DFT results

Y2NiZn (Amm2) | PBEsol (remark: without LO-TO splitting) | highest-frequency Γ mode without LO–TO splitting 197 cm⁻¹
Cd$_4$Zn$_2$SeS$_3$Te$_2$ (C2, no. 5), -4.5% biaxial strain in the (001) plane, other dimensions held | r2SCAN | lowest zone-center optical phonon frequency (negative if imaginary) 17.82 cm⁻¹
NbW3Ru2C3 (P3m1) | PBEsol | cell volume per atom 12.3 Å3/atom
CaAg$_4$P$_2$ (calcium silver phosphide) (Cmmm, no. 65) | LDA | calculated bandgap 0.00 eV
Sr$_2$CuInO$_3$S (P4/nmm, no. 129), +0.8% biaxial strain in the (001) plane | SevenNet-0 (machine-learned potential) | cell volume per atom 16.9 Å3/atom
In$_4$NPAs$_2$ (R3m, no. 160), +2% uniaxial strain along [1-100] | SevenNet-0 (machine-learned potential) | lowest zone-center optical phonon frequency (negative if imaginary) 24.77 cm⁻¹
Ta-Nb-Al compound Ta$_2$NbAl$_9$ (Fmmm, no. 69) | HSE06 | calculated bandgap 0.00 eV
B2 TiRu, +6.75% shear strain between [001] and [110] | LDA (remark: without LO-TO splitting) | highest-frequency Γ mode without LO–TO splitting 258 cm⁻¹